Simulation summary

Formula; Symmetry; Case; Functional; Remark; Result
MgO; -; point defect Sn_Mg, charge 0, atom: Mg with 6 O at 1.97 to 2.12 Å, 4.3 Å from the defect; PBEsol ΔSCF on r2SCAN geometries; "such values missed their lab check, which had only other elements; the frozen core may make Mg's shifts 10 to 20% too large"; Mg 2p XPS chemical shift relative to the defect-free host -0.31 eV
InGaZnO4; P2/m; nearest-neighbor Mg_Zn–Al_Zn pair, Ga and Zn ordered in rows, charge +1, atom: Mg with 5 O at 1.96 to 2.19 Å, part of the defect; HSE06 ΔSCF on r2SCAN geometries; "such values missed their lab check, which had only other elements; the frozen core may make Mg's shifts 10 to 20% too large"; Mg 2p BE shift referenced to the magnesium-on-zinc defect with charge 0 0.40 eV
quartz (SiO2); P3_221; nearest-neighbor Mg_Si–Al_Si pair, charge -1, atom: Mg with 4 O at 1.80 to 2.02 Å, part of the defect; HSE06 ΔSCF on r2SCAN geometries; "such values missed their lab check, which had only other elements; the frozen core may make Mg's shifts 10 to 20% too large"; Mg 2p BE shift referenced to the magnesium-on-silicon defect with charge -2 2.99 eV
anatase (TiO2); -; nearest-neighbor Mg_Ti–F_O pair, charge -1, atom: Mg with 5 O at 1.99 to 2.10 Å and 1 F at 2.09 Å, part of the defect; r2SCAN ΔSCF; "such values missed their lab check, which had only other elements; the frozen core may make Mg's shifts 10 to 20% too large"; "Mg 2p BE shift referenced to the magnesium-on-titanium defect with charge -2 0.38 eV; Mg 2p BE shift due to initial-state effects, relative to the Mg-on-Ti defect at q = -2 0.29 eV; Mg 2p XPS shift due to final-state effects (referenced to magnesium substituting for titanium in the -2 charge state) 0.09 eV"